Simulation summary

## KBaVF6 [#156], neutral lithium in an interstitial position (Li_i), 27-atom cell
DFT-r2SCAN results
maximum host-atom displacement: 0.239 angstrom

## BaInTeO6 [#149], neutral indium interstitial (In_i), 27-atom cell
DFT-PBEsol results
maximum host-atom displacement: 0.347 angstrom

## Nb2AlSb3 [P-4m2], neutral Sb interstitial, 24-atom cell
DFT-r2SCAN results
maximum host-atom displacement: 0.671 angstrom

## Pd2O3 [Cmmm], neutral Pd interstitial, 30-atom cell
DFT-r2SCAN results
maximum host-atom displacement: 1.229 angstrom

## AgHg2GaSe4 [#121], neutral gallium interstitial (Ga_i), 32-atom cell
DFT-r2SCAN results
maximum host-atom displacement: 1.304 angstrom

## Sr2GdRuO6 [#14], neutral oxygen interstitial (O_i), 40-atom cell
DFT-PBEsol results
remark: not the ground state
maximum host-atom displacement: 0.260 angstrom

## HfMo2N3 [#182], neutral oxygen in an interstitial position (O_i), 36-atom cell
DFT-r2SCAN results
maximum host-atom displacement: 0.671 angstrom

## TiCuAl4 [#139], neutral nitrogen in an interstitial position (N_i), 24-atom cell
DFT-r2SCAN results
maximum host-atom displacement: 2.434 angstrom

## LaHfCo10 [#47], neutral lanthanum interstitial (La_i), 24-atom cell
DFT-r2SCAN results
maximum host-atom displacement: 0.654 angstrom

## TaW2MoSi8 [#12], neutral carbon in an interstitial position (C_i), 36-atom cell
DFT-r2SCAN results
maximum host-atom displacement: 0.243 angstrom

## Ga5AlP2As4 [#156], neutral phosphorus interstitial (P_i), 36-atom cell
DFT-r2SCAN results
maximum host-atom displacement: 1.357 angstrom

## Pt5B2 [#2], neutral boron interstitial (B_i), 28-atom cell
DFT-r2SCAN results
maximum host-atom displacement: 0.215 angstrom